With r2SCAN+rVV10, we obtain for (cyclopentadienyl)trimethoxohafnium adsorbed on a full inhibitor layer of acetic acid (bound by AcOH + OH* → C2H3O2* + H2O; 3.4 per nm²) on amorphous SiO2 with 4.1 OH/nm² (1.45 nm² cell) (remark: one patch of a glass that a learned potential made; the slab has a lower form) a shortest distance from the molecule's Hf to an inhibitor's O of 2.47 Å, a height of the precursor's Hf above the undisturbed layer's top heavy atom of 0.1 Å and a net Bader charge of the adsorbed molecule of 0.02 e.

With r2SCAN+rVV10, we obtain for HfCl4 adsorbed on a full inhibitor layer of acetic acid (bound by AcOH + OH* → C2H3O2* + H2O; 4.1 per nm²), less one molecule per cell, on amorphous MoO3 with 4.1 OH per nm² (a model of molybdenum's native oxide) (1.46 nm² cell) (remark: a better pose may have been missed; one patch of a glass that a learned potential made; the reference layer relaxed to a lower form) a shortest distance from the molecule's Hf to an inhibitor's O of 2.44 Å, a shortest distance from the molecule's Hf to the surface's O of 2.20 Å, a height of the precursor's Hf above the undisturbed layer's top heavy atom of 0.4 Å and a net Bader charge of the adsorbed molecule of -0.05 e.

With r2SCAN+rVV10, we obtain for HfCl4 adsorbed on a full inhibitor layer of acetic acid (bound by AcOH + OH* → C2H3O2* + H2O; 3.9 per nm²), less one molecule per cell, on amorphous Ta2O5 with 4.7 OH per nm² (1.27 nm² cell) (remark: one patch of a glass that a learned potential made; the slab has a lower form) a shortest distance from the molecule's Hf to an inhibitor's O of 2.11 Å, a height of the precursor's Hf above the undisturbed layer's top heavy atom of -1.4 Å and a net Bader charge of the adsorbed molecule of -0.11 e.

Calculations on (cyclopentadienyl)trimethoxohafnium adsorbed on a full inhibitor layer of acetic acid (bound by AcOH + NH2* → C2H3O2* + NH3; 4.3 per nm²) on amorphous Si3N4 with surface densities of 4.3 NH2 and 4.3 NH per nm² (1.16 nm² cell) with r2SCAN+rVV10 (remark: one patch of a glass that a learned potential made; the slab has a lower form) yield a shortest distance from the molecule's Hf to an inhibitor's O of 2.48 Å, a height of the precursor's Hf above the undisturbed layer's top heavy atom of 1.0 Å and a net Bader charge of the adsorbed molecule of -0.01 e.